With HSE06, we obtain for La on Hf's site in monoclinic HfO2 in P21/c (charge +1, spin 1, about C1 symmetry, nucleus: O with 3 Hf at 2.08 to 2.25 Å and 1 O at 2.29 Å, 2.29 Å from the atom with the most spin) (remark: a lower, rearranged state exists) a principal component of A(¹⁷O) with the smallest absolute value of 6.75 MHz, a principal component of A(¹⁷O) with the second-largest magnitude of 7.25 MHz, a ¹⁷O A-tensor eigenvalue of largest magnitude of -95.3 MHz and an A_iso^core(¹⁷O) of 29.2 MHz.